At the r2SCAN+rVV10 level, SrYSb (#139) shows an Y spin moment magnitude (with SOC) of 0.38 Bohr magnetons and a net spin moment μS from a spin-orbit calculation of 0.76 μB per formula unit.
At the r2SCAN+U level, CeFeW3O12 (#2) shows a Ce spin moment magnitude (with SOC) of 0.91 Bohr magnetons, a Fe spin moment magnitude (with SOC) of 3.96 Bohr magnetons and a net spin moment μS from a spin-orbit calculation of 0.99 μB per formula unit.
At the DFT (r2SCAN) level, Co4NiPt (P6/mmm) shows a Co spin moment magnitude (with SOC) of 2.08 Bohr magnetons, a Ni spin moment magnitude (with SOC) of 0.82 Bohr magnetons, a Pt spin moment magnitude (with SOC) of 0.37 Bohr magnetons and a net spin moment μS from a spin-orbit calculation of 9.01 μB per formula unit.
According to DFT (r2SCAN), Zr4Co2In4Sn (#10) has a Co spin moment magnitude (with SOC) of 1.22 Bohr magnetons.